Calculated properties

compound, symmetry, method, remark, result
rhombohedral EuGa2As2O7, R32, DFT (r2SCAN), -, Eu-projected ⟨ω_ph⟩ 91 1/cm; Ga-projected ⟨ω_ph⟩ 254 1/cm; As-projected ⟨ω_ph⟩ 234 1/cm; O-projected ⟨ω_ph⟩ 435 1/cm
W2NiB2, Immm, r2SCAN + spin-orbit coupling, "The undoped crystal's own electrons and holes change the coefficient by 10 μV/K or more up to 10²¹ per cm³ at 300 K, up to 10²¹ at 600 K and up to 10²¹ at 900 K, and the second set's often at heavier doping and lower temperature too. Those values hang on the overlap, and on giving electrons and holes the same relaxation time. r2SCAN can close a real gap. HSE06 gives these bands no gap", Seebeck coefficient at zero doping and 300 K with 1/τ(E) ∝ DOS(E) -8 uV/K; Seebeck coefficient at zero doping and 600 K with 1/τ(E) ∝ DOS(E) -3 uV/K; Seebeck coefficient at zero doping and 900 K with 1/τ(E) ∝ DOS(E) 1 uV/K